According to ωB97M-V/SMD//B3LYP-D4, the aqueous cleavage of the Si-O bond of Si-OH at a corner of the cage Si4O6, whose other corners bear H (a cluster model of SiO2) by OH⁻ (with 3 extra explicit water molecules and 1 M etchant, via an associative route other than the lowest route identified) (remark: this method missed its lab check) has a Gibbs energy barrier at 25 °C (largest rise from the reactants or any minimum reached first) of 64.1 kJ/mol.